r²SCAN predicts that the (310) surface of In3S4 (Cmmm) has a work function of 4.8 eV. r²SCAN predicts that Ga9 Rh2 (I4/m, tetragonal) has a net magnetic moment μ of 0.0 μB/atom. r²SCAN predicts that Cd1 I2 Te1 Zn1 (Imm2, orthorhombic) has a bulk modulus K of 12 GPa. r²SCAN+rVV10 predicts that Bi1 Na3 Se3 (R3c, rhombohedral) has an E$_{f}$ of -1.0 eV per atom.